{"compound": "PtO(ads) on Pt(111)", "method": "detailed balance with unit sticking on rev-vdW-DF2", "remark": "this method missed its lab check on binding energies", "log10 of the rate constant for desorption in s⁻¹ at 200 °C": -26.1, "log10 of the rate constant for desorption in s⁻¹ at 300 °C": -18.7, "log10 of the rate constant for desorption in s⁻¹ at 400 °C": -13.5}
{"compound": "amorphous Si2N2O with surface coverages of 1.7 nm⁻² for NH2, 3.4 nm⁻² for OH and 3.4 nm⁻² for NH", "system": "reaction O-H* + GeCl4 → O-GeCl3* + HCl, A = 1.18 nm², P = 10 Pa", "method": "transition-state theory on r2SCAN+rVV10", "remark": "this method missed its lab check on sticking probabilities; includes a surface proton's move; its edge-sharing tetrahedra may be unusually reactive; one patch of a glass that a learned potential made; the slab has a lower form; with estimated vibrations", "log10 of the pre-exponential factor for the reaction from the adsorbed state in s⁻¹ at 250 °C": 12.6, "lg(k/s⁻¹) for the reaction starting from the adsorbed state, 250 °C": 6.0}
{"compound": "polar orthorhombic (Pca21) ZrO2 with Ba on 3.12% of the cation sites and compensating vacancies on 1.56% of the O sites", "system": "(111) film at -3% biaxial strain, one quasi-random Zr31BaO63 cell, single domain, axis 1 the long one and 3 along the polarization as counted from fluorite", "method": "r2SCAN meta-GGA", "remark": "not checked against measurements", "elastic constant C44 [GPa]": 85, "elastic constant C55 [GPa]": 88, "elastic constant C66 [GPa]": 119}
{"compound": "MeSH adsorbed on Mo(110), with half a layer of O in threefold hollows (2×1)", "system": "coverage 0.89 × 10¹⁴ cm⁻², molecular state", "method": "r2SCAN+rVV10", "remark": "at best metastable, as a reacted form is lower in r2SCAN+rVV10", "Bader net charge on the adsorbed molecule or its fragments [e]": 0.12, "Φ(with adsorbate) − Φ(without adsorbate) [eV]": -0.82}
{"compound": "amorphous Si3N4 (4.3 NH2 and 4.3 NH per nm²) with MoOF4 chemisorbed at a surface N-H site as N-MoOF3* after loss of HF", "system": "reaction MoOF3* + H2 → MoHOF2* + HF, A = 1.16 nm², P = 10 Pa", "method": "transition-state theory on rev-vdW-DF2//r2SCAN+rVV10", "remark": "not checked against measurements; an unconfirmed saddle; its edge-sharing tetrahedra may be unusually reactive; one patch of a glass that a learned potential made; the slab has a lower form; with estimated vibrations", "lg(r_net / s⁻¹) per site, competing pathways excluded, T = 150 °C": -14.3, "lg(r_net / s⁻¹) per site, competing pathways excluded, T = 250 °C": -10.8, "lg(r_net / s⁻¹) per site, competing pathways excluded, T = 350 °C": -8.4, "lg(r_net / s⁻¹) per site, competing pathways excluded, T = 450 °C": -6.7}
{"compound": "amorphous InGaZnO4 (cooled at 270 K/ps)", "system": "O atom (bonded to 2 In and 1 Zn at 1.90 to 2.13 Å), defect-free, quenched sample 4", "method": "LAK on r2SCAN geometries", "remark": "such values missed their lab check; a learned potential made the glass", "¹⁷O NMR quadrupolar coupling parameter C_Q [MHz]": 3.98}
{"compound": "am-Ga2O3", "system": "O atom (bonded to 3 Ga; 3.86 Å from the defect) at interstitial H (charge -1; as a hydroxyl; nearest metals Ga at 2.4 Å, Ga at 2.7 Å, Ga at 2.8 Å, Ga at 2.9 Å and Ga at 3.1 Å)", "method": "LAK on r2SCAN geometries", "remark": "such values missed their lab check; a learned potential made the glass; metals trap two of the electrons, and in HSE06 such forms are almost never as stable as charge +1; the sign means little, as η is near 1", "¹⁷O NMR quadrupolar coupling parameter C_Q [MHz]": -4.45}
{"compound": "otherwise H-passivated (110) surface of Si", "system": "band of the Si-H stretch of SiH bonded to three Si (one mode per cell) at the reacting site after the step SiH2Cl2(g) → SiHCl2* + H* (at two bonded surface atoms (bare Ge and bare Ge)), in-plane cell area of 1.3 nm²", "method": "r2SCAN+rVV10", "remark": "the product may have lower forms", "average bond length for the stretching mode [Å]": 1.492, "axial component of the bond's Cartesian interatomic force constant [eV/Å²]": 16.1}
{"compound": "amorphous 4:2:3 indium-gallium-zinc oxide", "system": "O atom (bonded to 2 In and 1 Zn; 2.77 Å from the defect) at an O vacancy holding one H (charge -1; as H on metal; the missing O was bonded to 2 In and 2 Zn; nearest metals Zn at 1.8 Å, Zn at 1.9 Å, In at 2.1 Å, In at 2.5 Å and Zn at 3.6 Å)", "method": "HSE06 on r2SCAN geometries", "remark": "such values missed their lab check; a learned potential made the glass; it may ionize in a larger cell; metals trap two of the electrons, and in HSE06 such forms are almost never as stable as charge +1; the sign means little, as η is near 1", "¹⁷O NMR quadrupolar coupling parameter C_Q [MHz]": -5.97}
{"compound": "atomic O on the Si-terminated C54-TiSi2(111) surface", "system": "axes a < b < c, the most weakly bound atom of an adsorbed layer of 10.3 O atoms/nm² (7 per cell), with the others left on the surface, most stable site", "method": "rev-vdW-DF2", "remark": "the clean surface is partly reconstructed; metastable, as a structure with one of the layer's atoms under the surface lies lower", "O height above the topmost atoms of the clean surface [Å]": 0.75, "shortest O–Si distance [Å]": 1.60, "shortest O–Ti distance [Å]": 1.98, "minimum separation between this O and the remaining O adatoms [Å]": 2.64, "Bader charge on O [e]": -1.35}
{"compound": "the bcc Mo(110) / 7.2 Cl atoms per nm² / hcp Ru(0001) junction", "system": "listed from the bottom up, matched at 14:15 surface cells, strained by up to 1.4%, each crystal's close-packed rows turned from the last one's by 11°", "method": "r2SCAN meta-GGA", "remark": "an idealized interface; a lower structure may exist", "mean net Bader charge on interlayer Cl [e]": -0.60, "minimum Cl-Mo distance [Å]": 2.35, "minimum Cl-Ru distance [Å]": 2.41}
{"compound": "gaseous HfCp(OMe)3", "system": "name: (cyclopentadienyl)trimethoxohafnium", "method": "r2SCAN-D4//ωB97X-D3(BJ)", "remark": "not checked against measurements; the ion is at best metastable", "adiabatic EA [eV]": -0.70, "VDE of the anion [eV]": 0.85}
{"compound": "BF3 adsorbate on the (110) face of fluorinated rutile TiO2, 5.2 terminal F/nm² and 5.2 bridging F/nm²", "system": "coverage 0.87 × 10¹⁴ cm⁻², molecular state", "method": "r2SCAN+rVV10", "remark": "the surface is metastable, as it has a lower form", "shortest nonbonded B···F distance between adsorbate B and surface F [Å]": 2.36, "largest change in B-F bond length on adsorption [Å]": 0.007}
{"compound": "BuSH adsorbed on α-cristobalite SiO2(101) with 4.9 single silanols per nm²", "system": "coverage 0.61 × 10¹⁴ cm⁻², molecular state", "method": "RPBE-D3//r2SCAN+rVV10", "remark": "the same calculation in r2SCAN+rVV10 missed its lab check", "electronic adsorption energy ΔE_ads, exothermic negative [eV]": -0.64}
{"compound": "CoSi", "space_group": "P213", "system": "free-standing 0.44 nm thick (100) film, 8 atomic layers, both faces Co/Si-terminated and cut 0.87 Å above the next Co/Si layer", "method": "RPBE on rescaled r2SCAN geometries", "remark": "the relaxation wasn't fully converged; functionals differ widely on its moments; a lower magnetic state may have been missed", "N(EF) [states/(eV atom)]": 0.477}
{"compound": "In–P bond cleavage in In(OH)2(H2O)-PH2 (a cluster model of InP) by HF in aqueous solution", "system": "no further explicit waters, etchant at 1 mol/L, a path on which the metal first binds the new group", "method": "DLPNO-CCSD(T)/CBS//B3LYP-D4 plus ωB97M-V/SMD solvation", "remark": "this method missed its lab check; the metal has fewer neighbors than in many solids, so may react far more easily than its film; the metal may hold too few waters; ωB97M-V's barriers on metals are below measured ones", "activation free energy at 25 °C (largest rise from the reactants or any earlier minimum, on or off the pathway) [kJ/mol]": 106.2, "per-bond log10 TST rate (rate in s⁻¹) for 1 M etchant at T = 25 °C": -5.8}
{"compound": "Ni_2 cluster supported on a MoS2 monolayer", "system": "lowest-lying isomer found, unreacted with the support", "method": "rev-vdW-DF2", "remark": "the same calculation in r2SCAN+rVV10 missed its lab check; the program warned about an electronic state", "per-atom atomization energy of the supported cluster, to free atoms and the bare surface [eV]": 3.46}
{"compound": "organosilicate glass (SiCOH) with one methyl group to three Si (modelled as Si30C10O55H30)", "system": "reaction Si-O + HF → Si-F + H-O of one molecule with one Si-O bond, at one 1.6 Å bond picked as typical, with the attacked Si bonded to 4 O, and the leaving O to 2 Si at an angle of 164° to the bond, at the transition state", "method": "r2SCAN+rVV10", "remark": "the glass is a bond-switching model; the highest of 2 saddles; a higher saddle may lie on the way", "imag. freq. (rest of host fixed) [cm-1]": 163, "r(Si_attacked–O_leaving) [Å]": 1.76, "distance from the molecule-derived F to the attacked Si site [Å]": 1.93, "F(molecule)–H(transferred) distance [Å]": 1.32, "O(leaving)–H(transferred) distance [Å]": 1.09}
{"compound": "Y3Ag3Ga8", "space_group": "Immm, No. 71", "system": "r²SCAN geometry, a < b < c setting", "method": "GGA-PBEsol", "Sharvin conductance per unit area through the (111) plane [×10¹⁵ S/m²]": 0.244}
{"compound": "freestanding (101)-oriented tetragonal ZrO2 (P42/nmc) thin film with a thickness of 6 cation layers", "system": "planes indexed in a 3.6 Å × 3.6 Å × 5.2 Å cell, no surface passivation, 2 substitutional La (Zr site, 2nd cation layer) and 1 vacant O site per 45 Å² cell", "method": "r2SCAN+rVV10", "remark": "this method missed its lab check; the doped film is only metastable; the doped film is only metastable with the dopants in the middle", "E_seg vs. slab center (negative favors segregation) [eV per La]": -0.414}
{"compound": "C2 on Ni-terminated δ-Ni2Si(100), indexed with b < a < c", "method": "RPBE//rev-vdW-DF2", "remark": "the same calculation in rev-vdW-DF2 missed its lab check", "ΔEf [CH4(g)/H2(g) reference] [eV]": 4.37}
{"compound": "clean monoclinic HfO2(-111) surface", "system": "O atom (bonded to H and C, and to Hf of the surface) of intact adsorbed hexafluoroacetylacetone (enol), adsorbate coverage of 0.76 per nm²", "method": "HSE06 ΔSCF on r2SCAN+rVV10 geometries", "remark": "its lab check passed, but had no case like this; at best metastable, as a reacted form is lower", "BE(O 1s) relative to E_vac of the surface prior to adsorption (single-line experimental calibration) [eV]": 539.19, "O 1s core-level shift with respect to the substrate line [eV]": 3.71}
{"compound": "gas-phase protolysis Mo(CH2CHCH2)Cp(CO)2 + CH3OH → Mo(CH3O)Cp(CO)2 + CH3CHCH2", "method": "ωB97X-D3(BJ)", "bond length r(Mo–C) (reactant 1, reacting bond) [Å]": 2.20, "MBO(Mo–C) for the reacting bond in the first reactant": 1.98, "q(Mo) (Hirshfeld, reactant 1) [e]": 0.38, "length of the reacting H–O bond in the second reactant [Å]": 0.96, "Mayer bond order of the reacting H-O bond in the second reactant": 0.98}
{"compound": "amorphous In-Ga-Zn oxide (In:Ga:Zn = 1:3:6)", "system": "O atom (bonded to 2 Ga; 3.89 Å from the defect) at an O vacancy (charge +2; the missing O was bonded to 1 Ga and 2 Zn; nearest metals Ga at 1.8 Å, Zn at 2.6 Å, Zn at 3.0 Å, Zn at 3.3 Å and Zn at 3.5 Å)", "method": "r2SCAN meta-GGA", "remark": "not checked against measurements; a learned potential made the glass; includes a lasting rearrangement of the glass; without the cell's charged background, about 0.2 eV higher per unit of positive charge; with the core hole its sign may differ", "initial-state oxygen 1s core-electron binding energy minus its mean value in the film without defects [eV]": -0.63, "initial-state O 1s core-level binding energy shift relative to the same atom in the defect-free structure [eV]": 0.05}